Simulation summary

C4H4N6O7 (P-1) by r2SCAN with spin–orbit coupling → valence spin splitting 0.00 meV, valence spin splitting coefficient α 0.00 eV Å, conduction spin splitting 0.00 meV, conduction spin splitting coefficient α 0.00 eV Å
Au3RhY4 (P4/mmm) by r2SCAN meta-GGA (remark: metallic, and in good metals electrons carry most of the heat) → bulk over shear modulus 2.98, longitudinal sound speed 3.84 km/s, transverse sound speed 1.85 km/s, mean sound speed 2.08 km/s, Debye temperature 220 K, minimum lattice thermal conductivity 0.53 W/(m K)
La2Mg4RhAg (Amm2) by r2SCAN meta-GGA → absorption of a small sphere in water (400 to 700 nm) 21 μm²/μm³, absorption of a small sphere in water (700 to 1350 nm) 5.5 μm²/μm³
ordered Cs1.5Li0.5ThS3 (C2/m) by r2SCAN with spin–orbit coupling → valence spin splitting 0.00 meV, valence spin splitting coefficient α 0.00 eV Å, conduction spin splitting 0.00 meV, conduction spin splitting coefficient α 0.00 eV Å
AgKO (I4/mmm) by r2SCAN meta-GGA → bulk modulus 34 GPa
TiIr6Al5 (Immm) by r2SCAN meta-GGA → elastic constant (C11) 418 GPa, elastic constant (C12) 195 GPa, elastic constant (C13) 155 GPa, elastic constant (C22) 319 GPa, elastic constant (C23) 198 GPa, elastic constant (C33) 415 GPa
CeI8Mn2 (C2/m) by r2SCAN+U+rVV10 → hole mass (at 14° from c) 2.3 m_e, hole mass (at 14° from the normal to the bc plane) 3.4 m_e, hole mass (along b) 4.5 m_e
HfNa8P4 (Fd-3m) by r2SCAN meta-GGA → mean Bader basin volume (Na) 11.0 Å³, mean Bader basin volume (Hf) 15.4 Å³, mean Bader basin volume (P) 51.7 Å³
GaMn2Nb (P4/mmm) by r2SCAN meta-GGA → magnetisation 0.92 T, spin polarisation at Fermi level 11 %
Cl5MnNa2 (Cmcm) by r2SCAN+U+rVV10 → nearest neighbours (Mn–Cl) 2.27 Å, nearest neighbours (Na–Cl) 2.70 Å
Cl8PuRbTl2 (P2/m) by r2SCAN+rVV10 → sizes of spin moments (with spin-orbit coupling, Pu) 3.63 μB
Ba4NiZn3 (Pmm2) by r2SCAN meta-GGA → formation energy -0.10 eV/atom
Al2BaMg5 (Immm) by r2SCAN meta-GGA → plasma frequency 4.20 eV, rms Fermi velocity 6.63 ×10⁵ m/s, resistivity times mean free path 19.6 ×10⁻¹⁶ Ω m², lowest plasma frequency 4.04 eV, highest plasma frequency 4.29 eV, resistivity times mean free path along best axis 18.8 ×10⁻¹⁶ Ω m²
jamesonite FePb4S14Sb6 by r2SCAN meta-GGA → magnetic moment 0.00 μB/atom
GeLiO5Ta (P2_1/c) by r2SCAN meta-GGA → elastic constant (C11) 225 GPa, elastic constant (C12) 49.6 GPa, elastic constant (C13) 109 GPa, elastic constant (C22) 171 GPa, elastic constant (C23) 78.6 GPa, elastic constant (C33) 198 GPa
FeTa6W (I4/mmm) by r2SCAN meta-GGA → electrons per atom (filled shells, Ta 5d) 4.0, band centre from the Fermi level (filled shells, Ta 5d) -2.01 eV, electrons per atom (filled shells, W 5d) 5.1, band centre from the Fermi level (filled shells, W 5d) -2.10 eV, electrons per atom (filled shells, Fe 3d) 6.8, band centre from the Fermi level (filled shells, Fe 3d) -1.89 eV
KPPdS4 (P4_2/mnm) by r2SCAN+rVV10 shifted to the HSE06 gap → refractive index at long wavelengths 2.10, electronic permittivity 4.41, refractive index at 589 nm 2.21, birefringence at long wavelengths 0.204, birefringence at 589 nm 0.261, onset of direct absorption at 1 per μm 3.08 eV
BaO5Sr2Zr (Immm) by r2SCAN meta-GGA → elastic constant (C44) 52.4 GPa, elastic constant (C55) 60.7 GPa, elastic constant (C66) 21.5 GPa
Y3NiAu (C2/m) by r2SCAN meta-GGA → resistivity times mean free path along worst axis 27.8 ×10⁻¹⁶ Ω m², spin polarisation of current -4 %
Ba2ScPd3As4 (P-4m2) by r2SCAN meta-GGA → mean interband ε2 from 800 to 2500 nm 17
GdIO (P4/nmm) by r2SCAN+rVV10 → Neel temperature 2.6 K, mean field temperature 12 K, Curie Weiss temperature -28 K, magnon bandwidth 0.89 meV, fastest magnon speed 0.20 km/s
PaRb2Sc2Se6 (C2/m) by r2SCAN+rVV10 shifted to the HSE06 gap → computed onset above band gap 0.02 eV, onset of direct absorption at 10 per μm 4.06 eV, direct absorption at 589 nm 6.0 per μm, efficiency of an ideal solar cell 0.5 μm thick by direct absorption 20.2 %
EuZn2Sb2 (P-3m1) by r2SCAN+rVV10 → interband ε2 (0.5 eV) 10, interband ε2 (0.75 eV) 7.9, interband ε2 (1 eV) 6.3, interband ε2 (1.25 eV) 4.3, interband ε2 (1.5 eV) 3.3, interband ε2 (2 eV) 11
AgFeO4 (P-1) by r2SCAN+U → mean Bader charge (Ag) 1.13 e, mean Bader charge (Fe) 1.93 e, mean Bader charge (O) -0.76 e
Na3La2CeS6 (C2/m) by r2SCAN+rVV10 shifted to the HSE06 gap → onset of direct absorption at 1 per μm 3.05 eV, computed onset above band gap 0.14 eV, onset of direct absorption at 10 per μm 5.34 eV, direct absorption at 589 nm 0.00 per μm, efficiency of an ideal solar cell 0.5 μm thick by direct absorption 3.2 %
Al2CoIr2PdTi2 (P-4m2) by r2SCAN meta-GGA → shear modulus 73.6 GPa, Young's modulus 198 GPa, Poisson ratio 0.34, density 10.3 g/cm³, hydrostatic bulk modulus 209 GPa, universal anisotropy index 2.1
K2CaNpTe4 (P2/m) by r2SCAN+rVV10 → mean Bader basin volume (K) 22.5 Å³, mean Bader basin volume (Ca) 14.8 Å³, mean Bader basin volume (Np) 22.6 Å³, mean Bader basin volume (Te) 51.2 Å³
Na2CaGe (Pmmn) by r2SCAN shifted to the HSE06 gap → refractive index at 589 nm (along a) 3.77, refractive index at 589 nm (along b) 3.43, refractive index at 589 nm (along c) 2.59
Li2NaO4Ta (I-42m) by r2SCAN meta-GGA → volume 11.9 Å³/atom
Ti2RhPdGa2 (P-6m2) by r2SCAN meta-GGA → reflectance (450 nm) 55 %, reflectance (550 nm) 54 %, reflectance (633 nm) 57 %, reflectance (650 nm) 58 %
BaCa6O(PO4)4 (R-3m) by r2SCAN meta-GGA → formation energy -3.17 eV/atom
GeHg2Po4 (I-4) by r2SCAN+rVV10 → sunlight absorbed by an opaque piece 54 %, daylight through a 10 nm film 25 %, width of hyperbolic range 0.00 eV, mean interband ε2 from 800 to 2500 nm 11